Crystal; Symmetry; observed; Functional; Result
Sc2Ti3B10; P6/mmm; -; DFT (r2SCAN); "ρ_calc 4.16 g cm⁻³; ΔE vs. competing phases 8 meV/atom; cohesive energy Ec 6.63 eV per atom; N(EF) 0.21 per eV per atom"
DyBiSbAsSe₆; P2₁/m; -; r²SCAN+rVV10; "ρ_calc 6.53 g cm⁻³; ΔE vs. competing phases 37 meV/atom"
Li₄C₃; C2/m; -; r²SCAN+rVV10; "ρ_calc 1.56 g cm⁻³; cohesive energy Ec 4.33 eV per atom"
K₄NaCaNi₆O₁₂; P1; -; r²SCAN+U; ρ_calc 3.71 g cm⁻³
chalcopyrite CuGaSe2; I-42d; density = 5.56 g/cm³ (chalcopyrite), cohesive energy = 3.456 eV per atom (mass spectrometry); DFT (r2SCAN); "ρ_calc 5.54 g cm⁻³; ΔE vs. competing phases -42 meV/atom; cohesive energy Ec 3.52 eV per atom"
MnGe3O8; Immm; -; DFT (r2SCAN); "ρ_calc 5.97 g cm⁻³; ΔE vs. competing phases 5 meV/atom; cohesive energy Ec 4.99 eV per atom"
CdGaAsTe; R3m; -; hybrid DFT (HSE06); "ρ_calc 5.60 g cm⁻³; ΔE vs. competing phases 133 meV/atom"
eulytine (Bi₄Si₃O₁₂); -; density = 6.6 g/cm³ (eulytite); DFT (r2SCAN); "ρ_calc 6.74 g cm⁻³; ΔE vs. competing phases -24 meV/atom; cohesive energy Ec 5.19 eV per atom"
CuZnSe₂; R3m; -; DFT (PBEsol); "ρ_calc 5.69 g cm⁻³; ΔE vs. competing phases 36 meV/atom; N(EF) 0.47 per eV per atom"
Pr2SnSb4; Immm; -; DFT (r2SCAN); "ρ_calc 6.75 g cm⁻³; ΔE vs. competing phases 100 meV/atom; N(EF) 0.30 per eV per atom"
SrTcO3; Pnma; -; DFT (r2SCAN); "ρ_calc 6.27 g cm⁻³; ΔE vs. competing phases -61 meV/atom; cohesive energy Ec 5.74 eV per atom"
FeSnO₃F; Amm2; -; r²SCAN+U; "ρ_calc 5.73 g cm⁻³; ΔE vs. competing phases 29 meV/atom"
PaNiSn; F4̄3m; -; DFT (r2SCAN); "ρ_calc 10.35 g cm⁻³; cohesive energy Ec 5.23 eV per atom; N(EF) 0.64 per eV per atom"
Cu₂Au₂TiS₄; P4₂/mcm; -; r²SCAN+rVV10; "ρ_calc 5.57 g cm⁻³; ΔE vs. competing phases 104 meV/atom; cohesive energy Ec 4.22 eV per atom"
NaInSb₄; F222; -; r²SCAN+rVV10; "ρ_calc 5.04 g cm⁻³; ΔE vs. competing phases 39 meV/atom; cohesive energy Ec 2.66 eV per atom"
Bi₁₄O₁₄(TeO₃)₄TeSe₂; Fmm2; -; r²SCAN+rVV10; "ρ_calc 8.56 g cm⁻³; ΔE vs. competing phases 8 meV/atom; cohesive energy Ec 3.96 eV per atom"
LiZn₂InTe₄; Cmcm; -; DFT (r2SCAN); "ρ_calc 4.89 g cm⁻³; ΔE vs. competing phases 57 meV/atom; cohesive energy Ec 2.62 eV per atom"
Na₃Fe₂RhAs₃; Pmmn; -; DFT (r2SCAN); "ρ_calc 5.02 g cm⁻³; ΔE vs. competing phases 25 meV/atom; cohesive energy Ec 3.40 eV per atom; N(EF) 0.21 per eV per atom"
La₂RuOs₃; R3̄m; -; revTPSS; "ρ_calc 14.03 g cm⁻³; N(EF) 1.20 per eV per atom"
InPS₄; I4̄; density = 3.16 g/cm³ (tetragonal); DFT (r2SCAN); "ρ_calc 3.04 g cm⁻³; ΔE vs. competing phases -7 meV/atom; cohesive energy Ec 3.43 eV per atom"
Lu₃PtAu₂Sn₃; Imm2; -; DFT (PBEsol); "ρ_calc 11.66 g cm⁻³; ΔE vs. competing phases 4 meV/atom; N(EF) 0.34 per eV per atom"
ordered Hg₀.₂₅Cd₀.₇₅; Pm3̄m; -; DFT (r2SCAN); "ρ_calc 10.15 g cm⁻³; ΔE vs. competing phases 25 meV/atom; cohesive energy Ec 0.90 eV per atom; N(EF) 0.34 per eV per atom"
Ti₂Ta₂C₃O; R3̄m; -; DFT (r2SCAN); "ρ_calc 9.98 g cm⁻³; ΔE vs. competing phases 37 meV/atom; cohesive energy Ec 7.69 eV per atom; N(EF) 0.36 per eV per atom"
Mg₂AlF₇; P1̄; -; DFT (r2SCAN); "ρ_calc 3.27 g cm⁻³; ΔE vs. competing phases 30 meV/atom; cohesive energy Ec 5.14 eV per atom"
Sc₂Tc₃Ni; P6₃/mmc; -; DFT (r2SCAN); "ρ_calc 7.65 g cm⁻³; ΔE vs. competing phases 9 meV/atom; cohesive energy Ec 5.60 eV per atom; N(EF) 0.82 per eV per atom"
1T-SiTe2; P-3m1; SiTe2 (CdI2 type, P-3m1): density = 4.39 g/cm³ (pycnometry); optB86b-vdW; "ρ_calc 5.68 g cm⁻³; ΔE vs. competing phases 73 meV/atom; N(EF) 0.56 per eV per atom"
Be2SeS; I-42d; -; r²SCAN+rVV10; "ρ_calc 3.43 g cm⁻³; ΔE vs. competing phases 10 meV/atom; cohesive energy Ec 4.47 eV per atom"
delafossite CuScO2; R-3m; -; DFT (r2SCAN); "ρ_calc 4.59 g cm⁻³; ΔE vs. competing phases 12 meV/atom; cohesive energy Ec 5.99 eV per atom"
CdV₂O₆; C2/m; density = 4280 kg/m³; DFT (r2SCAN); "ρ_calc 4.21 g cm⁻³; ΔE vs. competing phases -11 meV/atom; cohesive energy Ec 5.35 eV per atom"
AgAuSe; Fddd; -; r²SCAN+D4; "ρ_calc 9.37 g cm⁻³; N(EF) 0.014 per eV per atom"
Pt₁₆Sn₁₆S₁₅; R3; -; DFT (r2SCAN); "ρ_calc 9.80 g cm⁻³; ΔE vs. competing phases 46 meV/atom"
NiW2O6; P42/mnm; -; r²SCAN+U; "ρ_calc 8.72 g cm⁻³; ΔE vs. competing phases 8 meV/atom"